Relaxed structures from a DFT study of SiOC(CF3)(CHC(CF3)(O)) adsorbed on Ir(100)

They can include metastable forms and reference structures, such as a clean host or a free molecule. Learned potentials proposed many of the starting structures, and made any amorphous part.

A slab (C5F6HIr125O2Si), relaxed in rev-vdW-DF2 with the first 75 atoms held:
140
Lattice="13.643 0 0 0 13.643 0 0 0 27.5" pbc="T T F"
Ir 0 0 6
Ir 2.729 0 6
Ir 5.457 0 6
Ir 8.186 0 6
Ir 10.914 0 6
Ir 0 2.729 6
Ir 2.729 2.729 6
Ir 5.457 2.729 6
Ir 8.186 2.729 6
Ir 10.914 2.729 6
Ir 0 5.457 6
Ir 2.729 5.457 6
Ir 5.457 5.457 6
Ir 8.186 5.457 6
Ir 10.914 5.457 6
Ir 0 8.186 6
Ir 2.729 8.186 6
Ir 5.457 8.186 6
Ir 8.186 8.186 6
Ir 10.914 8.186 6
Ir 0 10.914 6
Ir 2.729 10.914 6
Ir 5.457 10.914 6
Ir 8.186 10.914 6
Ir 10.914 10.914 6
Ir 1.364 1.364 7.929
Ir 4.093 1.364 7.929
Ir 6.822 1.364 7.929
Ir 9.55 1.364 7.929
Ir 12.279 1.364 7.929
Ir 1.364 4.093 7.929
Ir 4.093 4.093 7.929
Ir 6.822 4.093 7.929
Ir 9.55 4.093 7.929
Ir 12.279 4.093 7.929
Ir 1.364 6.822 7.929
Ir 4.093 6.822 7.929
Ir 6.822 6.822 7.929
Ir 9.55 6.822 7.929
Ir 12.279 6.822 7.929
Ir 1.364 9.55 7.929
Ir 4.093 9.55 7.929
Ir 6.822 9.55 7.929
Ir 9.55 9.55 7.929
Ir 12.279 9.55 7.929
Ir 1.364 12.279 7.929
Ir 4.093 12.279 7.929
Ir 6.822 12.279 7.929
Ir 9.55 12.279 7.929
Ir 12.279 12.279 7.929
Ir 0 0 9.859
Ir 2.729 0 9.859
Ir 5.457 0 9.859
Ir 8.186 0 9.859
Ir 10.914 0 9.859
Ir 0 2.729 9.859
Ir 2.729 2.729 9.859
Ir 5.457 2.729 9.859
Ir 8.186 2.729 9.859
Ir 10.914 2.729 9.859
Ir 0 5.457 9.859
Ir 2.729 5.457 9.859
Ir 5.457 5.457 9.859
Ir 8.186 5.457 9.859
Ir 10.914 5.457 9.859
Ir 0 8.186 9.859
Ir 2.729 8.186 9.859
Ir 5.457 8.186 9.859
Ir 8.186 8.186 9.859
Ir 10.914 8.186 9.859
Ir 0 10.914 9.859
Ir 2.729 10.914 9.859
Ir 5.457 10.914 9.859
Ir 8.186 10.914 9.859
Ir 10.914 10.914 9.859
Ir 1.363 1.363 11.809
Ir 4.087 1.365 11.801
Ir 6.821 1.364 11.806
Ir 9.55 1.369 11.806
Ir 12.279 1.364 11.809
Ir 1.363 4.087 11.803
Ir 4.1 4.105 11.819
Ir 6.822 4.092 11.805
Ir 9.548 4.093 11.813
Ir 12.28 4.089 11.804
Ir 1.359 6.82 11.806
Ir 4.074 6.81 11.795
Ir 6.82 6.831 11.817
Ir 9.551 6.814 11.812
Ir 12.281 6.819 11.805
Ir 4.115 9.523 11.843
Ir 6.83 9.548 11.822
Ir 9.547 9.547 11.824
Ir 1.367 9.552 11.808
Ir 12.287 9.554 11.805
Ir 1.365 12.277 11.81
Ir 4.08 12.287 11.792
Ir 6.821 12.287 11.808
Ir 9.564 12.292 11.792
Ir 12.281 12.279 11.808
Ir -0.001 -0.001 13.627
Ir 2.728 0.001 13.628
Ir 5.452 0.015 13.624
Ir 8.193 0.016 13.625
Ir 10.914 0.003 13.627
Ir 2.725 2.728 13.628
Ir 5.448 2.711 13.618
Ir 8.191 2.723 13.626
Ir 10.913 2.732 13.627
Ir 13.641 2.73 13.627
Ir 2.708 5.451 13.625
Ir 10.916 5.453 13.626
Ir 13.637 5.454 13.628
Ir 0.004 8.182 13.626
Ir 2.716 8.178 13.629
Ir 10.951 8.184 13.619
Ir 0.001 10.916 13.628
Ir 2.716 10.917 13.629
Ir 10.927 10.921 13.627
Ir 5.425 5.39 13.665
Ir 8.152 5.457 13.69
Ir 5.408 10.973 13.677
Ir 8.228 10.974 13.672
Ir 5.423 8.185 13.759
Ir 8.297 8.186 13.797
Si 6.796 9.669 15.019
O 5.966 6.586 15.311
C 7.313 6.212 15.504
C 8.309 7.369 15.828
H 9.265 6.894 16.073
F 6.467 4.186 16.526
C 7.317 5.215 16.696
O 7.058 9.251 16.695
C 7.978 8.336 16.831
F 8.552 4.711 16.91
F 6.94 5.858 17.838
C 8.776 8.487 18.127
F 9.508 9.626 18.068
F 9.619 7.457 18.317
F 7.95 8.572 19.185

A slab (C5F6HIr125O2Si), relaxed in rev-vdW-DF2 with the first 75 atoms held:
140
Lattice="13.643 0 0 0 13.643 0 0 0 27.5" pbc="T T F"
Ir 0 0 6
Ir 2.729 0 6
Ir 5.457 0 6
Ir 8.186 0 6
Ir 10.914 0 6
Ir 0 2.729 6
Ir 2.729 2.729 6
Ir 5.457 2.729 6
Ir 8.186 2.729 6
Ir 10.914 2.729 6
Ir 0 5.457 6
Ir 2.729 5.457 6
Ir 5.457 5.457 6
Ir 8.186 5.457 6
Ir 10.914 5.457 6
Ir 0 8.186 6
Ir 2.729 8.186 6
Ir 5.457 8.186 6
Ir 8.186 8.186 6
Ir 10.914 8.186 6
Ir 0 10.914 6
Ir 2.729 10.914 6
Ir 5.457 10.914 6
Ir 8.186 10.914 6
Ir 10.914 10.914 6
Ir 1.364 1.364 7.929
Ir 4.093 1.364 7.929
Ir 6.822 1.364 7.929
Ir 9.55 1.364 7.929
Ir 12.279 1.364 7.929
Ir 1.364 4.093 7.929
Ir 4.093 4.093 7.929
Ir 6.822 4.093 7.929
Ir 9.55 4.093 7.929
Ir 12.279 4.093 7.929
Ir 1.364 6.822 7.929
Ir 4.093 6.822 7.929
Ir 6.822 6.822 7.929
Ir 9.55 6.822 7.929
Ir 12.279 6.822 7.929
Ir 1.364 9.55 7.929
Ir 4.093 9.55 7.929
Ir 6.822 9.55 7.929
Ir 9.55 9.55 7.929
Ir 12.279 9.55 7.929
Ir 1.364 12.279 7.929
Ir 4.093 12.279 7.929
Ir 6.822 12.279 7.929
Ir 9.55 12.279 7.929
Ir 12.279 12.279 7.929
Ir 0 0 9.859
Ir 2.729 0 9.859
Ir 5.457 0 9.859
Ir 8.186 0 9.859
Ir 10.914 0 9.859
Ir 0 2.729 9.859
Ir 2.729 2.729 9.859
Ir 5.457 2.729 9.859
Ir 8.186 2.729 9.859
Ir 10.914 2.729 9.859
Ir 0 5.457 9.859
Ir 2.729 5.457 9.859
Ir 5.457 5.457 9.859
Ir 8.186 5.457 9.859
Ir 10.914 5.457 9.859
Ir 0 8.186 9.859
Ir 2.729 8.186 9.859
Ir 5.457 8.186 9.859
Ir 8.186 8.186 9.859
Ir 10.914 8.186 9.859
Ir 0 10.914 9.859
Ir 2.729 10.914 9.859
Ir 5.457 10.914 9.859
Ir 8.186 10.914 9.859
Ir 10.914 10.914 9.859
Ir 1.361 1.362 11.809
Ir 4.086 1.357 11.802
Ir 6.82 1.362 11.806
Ir 9.55 1.364 11.809
Ir 12.277 1.365 11.81
Ir 1.36 4.09 11.803
Ir 4.085 4.085 11.808
Ir 6.812 4.085 11.804
Ir 9.539 4.104 11.834
Ir 12.281 4.086 11.801
Ir 1.363 6.823 11.807
Ir 4.088 6.82 11.812
Ir 6.831 6.821 11.819
Ir 9.556 6.816 11.812
Ir 12.28 6.82 11.814
Ir 4.115 9.529 11.844
Ir 1.371 9.552 11.805
Ir 6.798 9.557 11.808
Ir 9.556 9.558 11.802
Ir 12.291 9.563 11.797
Ir 1.365 12.279 11.808
Ir 4.091 12.272 11.809
Ir 6.821 12.28 11.806
Ir 9.556 12.287 11.805
Ir 12.28 12.28 11.811
Ir -0.001 0.001 13.628
Ir 5.455 0.001 13.627
Ir 10.916 0.004 13.629
Ir 2.725 2.725 13.626
Ir 5.449 2.715 13.621
Ir 8.18 2.707 13.624
Ir 10.915 2.723 13.63
Ir 13.641 2.73 13.629
Ir 2.708 5.447 13.622
Ir 0.007 5.452 13.627
Ir 0.015 8.19 13.627
Ir 2.712 8.188 13.631
Ir 8.202 8.243 13.64
Ir 0.005 10.915 13.628
Ir 2.729 10.914 13.631
Ir 5.46 10.933 13.638
Ir 8.188 10.93 13.622
Ir 10.918 10.931 13.628
Ir 2.729 13.641 13.628
Ir 8.182 13.639 13.627
Ir 10.949 5.43 13.688
Ir 5.428 5.451 13.659
Ir 5.472 8.178 13.717
Ir 10.966 8.232 13.679
Ir 8.127 5.399 13.819
Si 9.586 6.876 15.02
C 5.891 6.123 15.609
O 5.967 7.469 15.593
C 7.291 5.287 15.802
H 6.939 4.275 16.04
F 3.691 6.261 16.558
C 4.906 5.702 16.732
O 9.098 6.638 16.694
F 4.739 4.362 16.809
C 8.188 5.72 16.837
F 5.373 6.126 17.935
C 8.254 5.062 18.221
F 7.346 4.082 18.357
F 9.484 4.52 18.387
F 8.063 5.974 19.192

A slab (C5F6HIr125O2Si), relaxed in rev-vdW-DF2 with the first 75 atoms held:
140
Lattice="13.643 0 0 0 13.643 0 0 0 27.5" pbc="T T F"
Ir 0 0 6
Ir 2.729 0 6
Ir 5.457 0 6
Ir 8.186 0 6
Ir 10.914 0 6
Ir 0 2.729 6
Ir 2.729 2.729 6
Ir 5.457 2.729 6
Ir 8.186 2.729 6
Ir 10.914 2.729 6
Ir 0 5.457 6
Ir 2.729 5.457 6
Ir 5.457 5.457 6
Ir 8.186 5.457 6
Ir 10.914 5.457 6
Ir 0 8.186 6
Ir 2.729 8.186 6
Ir 5.457 8.186 6
Ir 8.186 8.186 6
Ir 10.914 8.186 6
Ir 0 10.914 6
Ir 2.729 10.914 6
Ir 5.457 10.914 6
Ir 8.186 10.914 6
Ir 10.914 10.914 6
Ir 1.364 1.364 7.929
Ir 4.093 1.364 7.929
Ir 6.822 1.364 7.929
Ir 9.55 1.364 7.929
Ir 12.279 1.364 7.929
Ir 1.364 4.093 7.929
Ir 4.093 4.093 7.929
Ir 6.822 4.093 7.929
Ir 9.55 4.093 7.929
Ir 12.279 4.093 7.929
Ir 1.364 6.822 7.929
Ir 4.093 6.822 7.929
Ir 6.822 6.822 7.929
Ir 9.55 6.822 7.929
Ir 12.279 6.822 7.929
Ir 1.364 9.55 7.929
Ir 4.093 9.55 7.929
Ir 6.822 9.55 7.929
Ir 9.55 9.55 7.929
Ir 12.279 9.55 7.929
Ir 1.364 12.279 7.929
Ir 4.093 12.279 7.929
Ir 6.822 12.279 7.929
Ir 9.55 12.279 7.929
Ir 12.279 12.279 7.929
Ir 0 0 9.859
Ir 2.729 0 9.859
Ir 5.457 0 9.859
Ir 8.186 0 9.859
Ir 10.914 0 9.859
Ir 0 2.729 9.859
Ir 2.729 2.729 9.859
Ir 5.457 2.729 9.859
Ir 8.186 2.729 9.859
Ir 10.914 2.729 9.859
Ir 0 5.457 9.859
Ir 2.729 5.457 9.859
Ir 5.457 5.457 9.859
Ir 8.186 5.457 9.859
Ir 10.914 5.457 9.859
Ir 0 8.186 9.859
Ir 2.729 8.186 9.859
Ir 5.457 8.186 9.859
Ir 8.186 8.186 9.859
Ir 10.914 8.186 9.859
Ir 0 10.914 9.859
Ir 2.729 10.914 9.859
Ir 5.457 10.914 9.859
Ir 8.186 10.914 9.859
Ir 10.914 10.914 9.859
Ir 1.357 1.356 11.835
Ir 4.096 1.353 11.806
Ir 6.82 1.363 11.817
Ir 9.549 1.365 11.802
Ir 12.286 1.364 11.834
Ir 1.332 4.108 11.798
Ir 4.101 4.102 11.798
Ir 6.825 4.1 11.808
Ir 9.549 4.096 11.8
Ir 12.294 4.08 11.831
Ir 1.364 6.823 11.801
Ir 4.101 6.826 11.804
Ir 6.823 6.82 11.812
Ir 9.549 6.825 11.807
Ir 12.274 6.82 11.805
Ir 1.362 9.545 11.799
Ir 4.094 9.545 11.8
Ir 6.825 9.548 11.806
Ir 9.551 9.551 11.808
Ir 12.275 9.552 11.803
Ir 1.358 12.275 11.813
Ir 4.098 12.277 11.816
Ir 6.829 12.272 11.803
Ir 9.55 12.277 11.801
Ir 12.298 12.3 11.831
Ir 8.198 2.731 13.628
Ir 10.884 2.744 13.623
Ir 2.738 2.77 13.611
Ir 2.728 5.466 13.617
Ir 5.455 5.473 13.63
Ir 8.191 5.458 13.628
Ir 10.912 5.461 13.628
Ir 13.641 5.482 13.631
Ir 0.001 8.188 13.624
Ir 2.727 8.177 13.621
Ir 5.459 8.19 13.628
Ir 8.186 8.188 13.628
Ir 10.916 8.187 13.626
Ir 2.734 10.874 13.612
Ir 5.465 10.902 13.623
Ir 8.188 10.917 13.628
Ir 10.913 10.915 13.625
Ir 13.635 10.891 13.619
Ir 8.192 13.64 13.627
Ir 10.881 13.635 13.625
Ir 0.012 2.764 13.699
Ir 5.493 2.765 13.691
Ir 5.477 13.627 13.678
Ir 2.722 13.56 13.769
Ir 13.597 13.609 13.819
Si 4.08 1.443 15.076
O 0.329 2.303 15.647
C 0.008 1.008 15.797
C 0.957 13.562 15.842
C 2.446 13.569 15.888
H 0.532 12.65 16.274
O 3.151 1.063 16.433
F 2.386 11.194 16.401
F 11.44 1.691 16.474
F 4.289 12.236 16.685
C 2.954 12.387 16.746
C 12.45 0.84 16.753
F 11.946 13.225 16.763
F 12.871 1.117 18.011
F 2.622 12.605 18.039
